Calculated properties

Compound  Symmetry  Method  Unit-cell parameter a [angstrom]  Lattice constant c [angstrom]  D_calc [g/cm3]  Mean distance to the closest neighbouring atom [angstrom]
As1 Bi1 Cd2 Rb2  P4mm, no. 99  r²SCAN  4.812  8.529  5.715  3.148